First-principles data

LAK on r²SCAN geometries predicts that an O atom (bonded to 1 In and 2 Ga at 1.81 to 2.14 Å) in amorphous In-Ga oxide (In:Ga = 1:1) (defect-free, quenched sample 1) (remark: such values missed their lab check; a learned potential made the glass) has a nuclear quadrupole coupling constant C_Q of ¹⁷O of 4.00 MHz.
HSE06 on r²SCAN geometries predicts that an O atom (bonded to 3 In and 1 Zn; 3.21 Å from the defect) at an O vacancy holding one H (charge -1; as H on metal; the missing O was bonded to 3 In and 1 Ga; nearest metals Zn at 1.4 Å, In at 1.8 Å, In at 2.3 Å, Ga at 3.0 Å and Ga at 3.5 Å) in amorphous InGaZnO4 with a low mass density of 5.53 g cm⁻³ (remark: such values missed their lab check; a learned potential made the glass; metals trap two of the electrons, and in HSE06 such forms are almost never as stable as charge +1; includes a lasting rearrangement of the glass) has a nuclear quadrupole coupling constant C_Q of ¹⁷O of -1.85 MHz.
HSE06 on r²SCAN geometries predicts that an O atom (bonded to 1 Ga and 3 Zn; 3.30 Å from the defect) at interstitial H (charge +1; as a hydroxyl; nearest metals Zn at 2.4 Å, Ga at 2.5 Å, Zn at 2.6 Å, Zn at 2.8 Å and Zn at 2.9 Å) in amorphous phase of In-Ga-Zn-O with 1:3:6 cation stoichiometry (remark: such values missed their lab check; a learned potential made the glass) has a nuclear quadrupole coupling constant C_Q of ¹⁷O of 2.72 MHz.
LAK on r²SCAN geometries predicts that an O atom (bonded to 1 In, 1 Ga and 2 Zn; 2.79 Å from the defect) at an O vacancy holding one H (charge -1; as H on metal; the missing O was bonded to 1 In and 3 Zn; nearest metals Zn at 1.6 Å, Zn at 1.8 Å, In at 2.0 Å, Zn at 2.2 Å and Zn at 3.1 Å) in amorphous In-Ga-Zn oxide (In:Ga:Zn = 5:1:6) (remark: such values missed their lab check; a learned potential made the glass; it may ionize in a larger cell; metals trap two of the electrons, and in HSE06 such forms are almost never as stable as charge +1) has a nuclear quadrupole coupling constant C_Q of ¹⁷O of 2.15 MHz.
LAK on r²SCAN geometries gives an O atom (bonded to 1 In and 2 Ga at 1.85 to 2.13 Å) in amorphous phase of In-Ga-Zn-O with 1:1:2 cation stoichiometry (undefected host, quenched structure no. 1) (remark: such values missed their lab check; a learned potential made the glass) a nuclear quadrupole coupling constant C_Q of ¹⁷O of 4.92 MHz.
HSE06 on r²SCAN geometries predicts that an O atom (bonded to 3 Zn; 3.82 Å from the defect) at an O vacancy holding two H (charge 0; as two H on metals; the missing O was bonded to 2 Ga and 1 Zn; nearest metals Ga at 1.7 Å, Zn at 1.9 Å, Ga at 2.9 Å, Zn at 3.4 Å and Zn at 3.6 Å) in amorphous gallium zinc oxide with an atomic Ga:Zn ratio of 1:5 (remark: such values missed their lab check; a learned potential made the glass; includes a lasting rearrangement of the glass) has a nuclear quadrupole coupling constant C_Q of ¹⁷O of 5.26 MHz.
r2SCAN predicts that an O atom (bonded to 3 In and 1 Zn; 2.60 Å from the defect) at an O vacancy holding one H (charge +1; as H on metal; the missing O was bonded to 3 In and 1 Zn; nearest metals Zn at 1.6 Å, In at 2.1 Å, In at 2.6 Å, Zn at 3.0 Å and In at 3.0 Å) in amorphous phase of In-Ga-Zn-O with 5:1:3 cation stoichiometry (remark: such values missed their lab check; a learned potential made the glass) has a nuclear quadrupole coupling constant C_Q of ¹⁷O of 2.29 MHz and a η (EFG) of 0.76.
HSE06 on r²SCAN geometries gives an O atom (bonded to 1 Ga and 3 Zn; to 1 In, 1 Ga and 2 Zn without the defect; 2.20 Å from the defect) at an O vacancy (charge +2; the missing O was bonded to 1 In, 1 Ga and 1 Zn; nearest metals Zn at 1.7 Å, Ga at 2.0 Å, In at 2.3 Å, Ga at 2.6 Å and Ga at 2.8 Å) in amorphous phase of In-Ga-Zn-O with 1:3:2 cation stoichiometry (remark: such values missed their lab check; a learned potential made the glass) a nuclear quadrupole coupling constant C_Q of ¹⁷O of 3.07 MHz.
r2SCAN gives an O atom (bonded to 4 Zn; to 1 In and 3 Zn without the defect; 3.88 Å from the defect) at an O vacancy (charge +2; the missing O was bonded to 1 In and 3 Zn; nearest metals Zn at 2.0 Å, Zn at 2.3 Å, In at 2.6 Å, Zn at 2.7 Å and Zn at 3.3 Å) in amorphous indium zinc oxide with an atomic In:Zn ratio of 1:3 (remark: such values missed their lab check; a learned potential made the glass) a nuclear quadrupole coupling constant C_Q of ¹⁷O of -3.04 MHz and a η (EFG) of 0.33.
HSE06 on r²SCAN geometries gives an O atom (bonded to 4 In; to 3 In without the defect; 3.28 Å from the defect) at an O vacancy (charge 0; the missing O was bonded to 3 In; nearest metals In at 1.6 Å, In at 2.0 Å, In at 2.2 Å, Ga at 3.0 Å and Zn at 3.2 Å) in amorphous phase of In-Ga-Zn-O with 4:2:3 cation stoichiometry (remark: such values missed their lab check; a learned potential made the glass) a nuclear quadrupole coupling constant C_Q of ¹⁷O of 2.55 MHz.
LAK on r²SCAN geometries predicts that an O atom (bonded to 2 In, 1 Ga and 1 Zn; 3.76 Å from the defect) at interstitial H (charge +1; as a hydroxyl; nearest metals Zn at 2.3 Å, In at 2.3 Å, Zn at 2.4 Å, Ga at 2.7 Å and Zn at 3.0 Å) in amorphous In-Ga-Zn oxide (In:Ga:Zn = 2:1:3) (remark: such values missed their lab check; a learned potential made the glass) has a nuclear quadrupole coupling constant C_Q of ¹⁷O of 2.94 MHz.
HSE06 on r²SCAN geometries predicts that an O atom (bonded to 2 In and 2 Zn; 3.56 Å from the defect) at an O vacancy holding one H (charge -1; as H on metal; the missing O was bonded to 3 Ga; nearest metals In at 1.6 Å, Zn at 1.7 Å, In at 2.6 Å, Ga at 2.7 Å and Zn at 3.9 Å) in amorphous In-Ga-Zn oxide (In:Ga:Zn = 1:2:1) (remark: such values missed their lab check; a learned potential made the glass; metals trap two of the electrons, and in HSE06 such forms are almost never as stable as charge +1) has a nuclear quadrupole coupling constant C_Q of ¹⁷O of 3.68 MHz.